| compound | space group | system | theory | remark | result |
|---|---|---|---|---|---|
| NbSnS<sub>4</sub> | - | 2D sheet | DFT (PBE) | - | N(E) within ~0.2 eV of E<sub>F</sub> 0.456 states/eV per atom |
| Al3PAs2 | P3m1 | - | GW (G₀W₀@LDA) | - | theoretical min. direct gap 2.552 eV |
| In2Al2As3Sb | Pm | - | PET-MAD-S 1.6 (machine-learned potential) | - | average volume per atom 27.1 Å³/atom |
| VCoSi | Pnma | +3% biaxial strain in the (001) plane, other dimensions held | DFT (PBEsol) | doubtful: the average over energy may be far from the value at the Fermi level itself, and can even change the other way | N(E) within ~0.4 eV of E<sub>F</sub> 0.827 states/eV per atom |